Computed values

With r2SCAN+rVV10, we obtain for a rhombohedral praseodymium aluminate (0001)/orthorhombic disilicon dinitride oxide (110) junction a separation work of 2.23 J/m², a shortest distance across the interface of 1.68 Å and an interfacial dipole energy of -2.48 eV. With r2SCAN+rVV10 with HSE06 band edges, we obtain for a tetragonal tantalum phosphide (001) contact to wurtzite-stannite Cu2MgSiSe4(010), fit 3 (remark: this method failed a lab check: a barrier's change between two metals on one substrate) a Schottky barrier height for electrons of 1.26 eV and a Schottky barrier height for holes of 0.859 eV. Calculations on an orthorhombic hafnium disilicide (010)/hexagonal Pt2Si3(10-10) junction with r2SCAN+rVV10 yield a separation work of 2.74 J/m², a shortest distance across the interface of 2.39 Å and a contact potential difference V_CPD of -0.777 eV. Calculations on Ga(010) on TiO2(101) (anatase structure) with r2SCAN+rVV10 with HSE06 band edges yield a Schottky barrier height for electrons of 0.135 eV. Calculations on an indium oxychloride/ZrSeS van der Waals heterostructure with r2SCAN+rVV10 with HSE06 band edges (remark: this method failed a lab check: barrier for holes) yield a valence band offset (bottom layer relative to the top layer) of 2.43 eV. With r2SCAN with HSE06 band edges, we obtain for Zr5Ge3 on a SiGe(110) substrate a Schottky barrier height for electrons of 0.384 eV and a Schottky barrier height for holes of 0.650 eV. With DFT-r2SCAN, we obtain for the amorphous zirconia–HfZr interface (remark: a learned potential made the glass) a Φm,vac (separated metal slab) of 3.49 eV and an unrelaxed Wad of 4.25 J/m². Calculations on β-Al0.25In0.25Ga1.5O3/β-Ga2O3 on β-Ga2O3(−201) with a dielectric-dependent hybrid with spin–orbit coupling yield a conduction band offset (second layer relative to the first layer) of -0.0993 eV, a calculated band gap Eg of the first layer of 5.05 eV and a calculated band gap Eg of the second layer of 5.05 eV. With r2SCAN+rVV10, we obtain for Fm-3m RbCl(100) on Pnma SrH2(100) a separation work of 0.243 J/m², a shortest distance across the interface of 2.78 Å and an interfacial dipole energy of -1.60 eV. Calculations on a rhombohedral Sb2Te2Se(0001)/cubic lanthanum aluminate (110) junction with r2SCAN+rVV10 yield a separation work of 0.375 J/m², a shortest distance across the interface of 3.20 Å and an interfacial dipole energy of -0.188 eV. Calculations on a fcc gold(110)/orthorhombic lead(II) oxide (100) junction, fit 2 with r2SCAN+rVV10 (remark: this method failed a lab check: work of separation) yield a separation work of 0.791 J/m². Calculations on a L10 NbIr(101)/monoclinic HgCdO2(11-1) junction with r2SCAN+rVV10 yield a shortest distance across the interface of 1.96 Å and an interfacial dipole energy of 0.0484 eV.